With HSE06 hybrid DFT, we obtain for silicon-site scandium adjacent to carbon-site boron in 4H-SiC [P6_3mc] (4H polytype, charge -1, spin 1/2, on the hexagonal site of C and the quasi-cubic site of Si, about Cs symmetry, nucleus: C with 4 Si at 1.86 to 1.90 Å, 2.82 Å from the atom with the most spin, mean of 2 alike) a smallest-magnitude principal component of the carbon-13 HFC tensor of 21.0 MHz, a ¹³C hyperfine tensor eigenvalue with the second-largest absolute value of 21.1 MHz, a largest-magnitude principal value of the ¹³C hyperfine tensor of 34.1 MHz and a core spin-polarisation contribution to the ¹³C Fermi contact term of -4.08 MHz. With HSE06 hybrid DFT, we obtain for S on C's site next to interstitial H in C [Fd-3m] (charge 0, spin 1/2, about Cs symmetry, nucleus: C with 4 C at 1.53 to 1.56 Å, 3.06 Å from the atom with the most spin, mean of 2 alike) a smallest-magnitude principal component of the carbon-13 HFC tensor of 35.7 MHz, a ¹³C hyperfine tensor eigenvalue with the second-largest absolute value of 36.0 MHz, a largest-magnitude principal value of the ¹³C hyperfine tensor of 38.2 MHz and a core spin-polarisation contribution to the ¹³C Fermi contact term of 0.47 MHz.